In the lab, unstrained PbFe0.5Nb0.5O3 (alloy, rhombohedral perovskite, R3) shows an ordered moment of 0.8 μB (polycrystal, for Fe, 77 K, neutron diffraction). GGA-PBE predicts that Fe1 Nb1 O6 Pb2 in Pmm2 (on the lattice of Ba2FeNbO6) has an electronic DOS in a window of about ±0.2 eV centered on the Fermi energy of 0.182 states/eV per atom, a spin polarization near the Fermi level of -52.84 % and a max. atomic spin moment ms of 3.609 μ_B.
GGA-PBE predicts that Ni2 Pd1 Sn1 in F-43m (on the lattice of Ni2CuSn) has an electronic DOS in a window of about ±0.2 eV centered on the Fermi energy of 0.616 states/eV per atom, a mean carrier speed at the Fermi energy of 5.414 10⁵ m/s and a max. atomic spin moment ms of 0.000 μ_B.
GGA-PBEsol gives HfTa2W2C5 in Imm2 (+2.4% uniaxial strain along [010]) an electronic DOS in a window of about ±0.2 eV centered on the Fermi energy of 0.405 states/eV per atom, an energy relative to the unstrained structure of 11.57 meV per atom and a uniaxial stress σ (positive in tension) of 13.96 GPa.
revPBE gives Nb1 O4 Ti1 in Cmmm an electronic DOS in a window of about ±0.2 eV centered on the Fermi energy of 0.586 states/eV per atom.